{"formula": "CoMoF7", "sg": "P1", "xc": "r²SCAN+U+rVV10", "remark": "the magnetic order is undecided", "net moment [μB/atom]": 0.00}
{"formula": "BiSnGeO₅", "sg": "P2₁, No. 4", "xc": "r²SCAN+rVV10", "net moment [μB/atom]": 0.00}